Computed values

Formula & Space group & Functional & Elastic stiffness constant C$_{44}$ [GPa] & Polycrystalline Poisson's ratio ν (Hill average) & Speed of sound (longitudinal, polycrystalline) [km s⁻¹] & Polycrystalline transverse sound velocity [km s⁻¹] & Elastic Debye temperature θ$_{D}$ [K] \\
\hline
CaMgRh2Ge2 & P-3m1 & PET-OMat-S (machine-learned potential) & 37.81 & 0.266 & 4.743 & 2.679 & 335.5 \\
Ta3Mo5 & P-4m2 & PET-OMAD-S (machine-learned potential) & 63.11 & 0.352 & 5.024 & 2.401 & 318.6 \\
V3Mo & P4/mmm & SevenNet-l3i5 (machine-learned potential) & 38.19 & 0.393 & 5.811 & 2.437 & 339.6 \\
Sn$_{5}$S$_{4}$Se & R$\bar{3}$m, no. 166 & PBEsol & 51.79 & 0.279 & 4.287 & 2.374 & 272.4 \\